Ti3V2O9 (C2/c); r²SCAN+U; maximum atomic magnetic moment μ_max 1.42 μ_B; μ_0M 0.00 T; min(E_non-FM) − E_FM -6 meV per magnetic atom
LiYF4 (I41/a); DFT-HSE06; lattice thermal conductivity along the a axis at 300 K from the Boltzmann transport equation with HSE06 4.81 W/(m·K); HSE06-BTE κ_l ∥ b at 300 K 4.81 W/(m·K); lattice part of the thermal conductivity parallel to c at 300 K (Boltzmann transport theory, HSE06 hybrid DFT) 6.21 W/(m·K); mean free path above which phonons carry half of the heat at 300 K (Boltzmann transport, HSE06) 27.0 nm; direction-averaged LTC in the isotopically pure limit at 300 K (phonon BTE at the HSE06 level) 5.29 W/(m·K); Γ_4ph/Γ_total of heat-carrying modes (300 K, BTE, HSE06) 6.8 %; vs lab value: thermal conductivity 5.3 W/(m K) (in the basal plane, 300 K), thermal conductivity 5.8 W/(m K) (single crystal, along c)
ordered ScSe0.25S0.75 (Cmmm); DFT-r2SCAN; bulk modulus B_0 100 GPa
YSc2Au6 (Immm); Meep, on r²SCAN; extinction ratio of the wire-grid polariser at a wavelength of 248 nm 34.8 dB; TM transmittance of the wire-grid polarizer at 248 nm 44 %
ScHfB4 (C2/m), (11-3) facet; DFT-PBEsol; work function 4.08 eV
Sc2GeTe (R-3m); r²SCAN, from the Fermi surface; direction-averaged plasma frequency 2.18 eV
Bi2SbS3 (P-3m1); vdW-DF-cx; theoretical bandgap 0.00 eV
AlGeSi2Te (R-3m); HSE06 with spin-orbit coupling where it matters, at 300 K; density of states effective mass for electrons m_de with the HSE06 hybrid functional 1.74 m_0
Co4Mn19S14 (P-4m2), gap: HSE06, wavelength: 193, period: 100, width: 30, height: 150; r²SCAN, with independent particles; film RI at 193 nm 1.96; imaginary part of the film's refractive index at 193 nm 1.22
ordered CuAlTe1.5Se0.5 (C2), (101) facet; r²SCAN+rVV10; surface energy γ 0.56 J m⁻²
AcTaO4 (Pbca); DFT-r2SCAN; theoretical minimum vertical gap between the valence and conduction bands 3.64 eV
BaCaPH (R3m), (11-20) facet; r²SCAN+rVV10; surface energy γ 0.62 J m⁻²